Computed values

diamond cubic Si [Fd-3m], Se on Si's site next to Te on Si's site, net spin 0 μB at charge +2 and 1 μB at charge +1 by r2SCAN (remark: such energies were too low in their lab check) -> vertical emission energy for recombination of a conduction band electron with the defect in charge state +2 0.32 eV, vertical absorption energy for exciting an electron from the defect at charge +1 to the conduction band 0.38 eV, vertical optical emission energy, defect to valence band, charge +1 before capture 0.39 eV, vertical hole photoionization energy of the defect in charge state +2 0.46 eV
amorphous In-Ga-O with In:Ga = 1:2, O atom (bonded to 2 In and 1 Ga at 1.89 to 2.19 Å), quenched, defect-free, sample ID 5 by r2SCAN (remark: such values missed their lab check; a learned potential made the glass) -> C_Q(¹⁷O) 3.81 MHz, quadrupolar asymmetry parameter ηQ 0.87
trigonal α-quartz SiO2 (0001), bare and siloxane-reconstructed, then loaded with HF at 4.9 per square nanometre, recoil ejection of Si(OH)2 from the surface, Si(OH)2 recoiling as a unit along the outward normal, bound to the surface by 2 Si–O bonds, its Si initially 1.32 Å below the uppermost atom, 1.44 nm² supercell at 0 K by r²SCAN+rVV10 on r²SCAN geometries (remark: not checked against measurements) -> single-point removal energy of neutral Si(OH)2 with no geometry optimization 11.83 eV
wurtzite AlN [P63mc], Ta on Al's site, charge +1, spin 1/2, about Cs symmetry, nucleus: Al with 4 N at 1.87 to 1.91 Å, 3.03 Å from the atom with the most spin by DD-PBE0 on HSE06 geometries (remark: the isotropic part lacks core polarization) -> a_iso(²⁷Al) 40.3 MHz, ²⁷Al anisotropic hyperfine constant b (A∥ = a + 2b) 1.15 MHz
amorphous Ga-Zn oxide (Ga:Zn = 1:2), O atom (bonded to 2 Ga and 1 Zn; 3.84 Å from the defect) at interstitial H (charge -1; as H on metal; nearest metals Zn at 1.6 Å, Zn at 2.0 Å, Zn at 2.4 Å, Ga at 2.5 Å and Ga at 2.9 Å) by r2SCAN (remark: such values missed their lab check; a learned potential made the glass; usually not the lowest form at this charge; includes a lasting rearrangement of the glass) -> C_Q(¹⁷O) 5.99 MHz, quadrupolar asymmetry parameter ηQ 0.84
zinc-blende BN, C atom occupying a B lattice site (CB), spin-polarized, total moment 0 μB at charge state +1 and 1 μB at charge state 0 by HSE06 (remark: one charge is never the lowest (negative U); from an extrapolated curve; such barriers missed their lab check, and real ones can be far lower) -> classical electron trapping barrier from configuration-coordinate potential energy curves, defect charge +1 before capture 0.35 eV, Marcus activation energy for electron capture by the defect in charge state +1 0.28 eV, Marcus-theory energy barrier to hole capture, initial charge 0 1.34 eV
sapphire (Al2O3), Mg–Ge complex (MgAl–GeAl), charge -1, spin 1/2, about C3 symmetry, nucleus: Mg with 6 O at 1.95 to 2.11 Å, part of the defect, 2.72 Å from the atom with the most spin by HSE06 (remark: this charge is never the stable one; the isotropic part lacks core polarization) -> smallest-magnitude principal value of the ²⁵Mg hyperfine tensor 0.17 MHz, ²⁵Mg principal hyperfine coupling constant of intermediate magnitude 0.49 MHz, largest-magnitude principal value of the ²⁵Mg hyperfine tensor 0.49 MHz
attack of HF on SiF3-OHf(OH)3 (a cluster representing hafnium silicate) that breaks the Si–O bond in water, 3 added explicit waters, c(etchant) = 1 mol/L, along the associative path by ωB97M-V/SMD//B3LYP-D4 (remark: this method missed its lab check; the metal has fewer neighbors than in many solids, so may react far more easily than its film; the metal may hold too few waters; forms with a further bridge, which can be much lower, were left out) -> in vacuo electronic energy contribution to the free energy of activation at 25 °C -6.6 kJ/mol, solvation contribution to the Gibbs free energy of activation (implicit solvent, 25 °C) 57.3 kJ/mol, ZPE part of the Gibbs barrier (25 °C) -9.2 kJ/mol, thermal enthalpy component of the free energy barrier at 25 °C -3.7 kJ/mol, −TΔS‡ at 25 °C 5.6 kJ/mol